CoSi2(111) (bare, Si-Co-Si termination), C atom (bonded to 3 C and N) of intact adsorbed tBuNH2, adsorbed at a surface density of 0.91 × 10¹⁴ per cm² by PBEsol ΔSCF on r2SCAN+rVV10 geometries (remark: its lab check passed, but had no case like this) -> core-level C 1s binding energy (from the Fermi level, calibrated to one measured line) 286.66 eV
trimethylsilylated α-cristobalite SiO2(101) (2.4 OSiMe3/nm², 2.4 OH/nm²), C atom (in C2HF3O2; bonded to 2 O and C, and to C of the surface) of reacted CF3COOH (turned into C3H4F3O2 (with CH3 from the slab, on Si)), adsorbed at a surface density of 0.61 × 10¹⁴ per cm² by r2SCAN ΔSCF on r2SCAN+rVV10 geometries (remark: its lab check passed, but had no case like this; one of several forms of this termination; other products may be lower) -> core-level C 1s binding energy (from the vacuum level of the adsorbate-free surface, calibrated to one measured line) 293.62 eV
Ru(0001), with a full layer of H in fcc hollows, C atom (in CHOS; bonded to H, O and S) of reacted COS (turned into CHOS (with H from the slab, on Ru)), coverage 0.99 per nm² by PBEsol ΔSCF on r2SCAN+rVV10 geometries (remark: its lab check passed, but had no case like this; other products may be lower) -> core-level C 1s binding energy (from the Fermi level, calibrated to one measured line) 286.06 eV
Mo(110), with half a layer of O in threefold hollows (2×1), C atom (in C2H6N; bonded to 3 H and N; one of 2 alike) of reacted ZrCp(NMe2)3 (split into C9H17N2Zr (on Mo and O) and C2H6N (on Mo)), coverage 0.89 per nm² by r2SCAN ΔSCF on r2SCAN+rVV10 geometries (remark: its lab check passed, but had no case like this; other products may be lower) -> core-level C 1s binding energy (from the Fermi level, calibrated to one measured line) 285.29 eV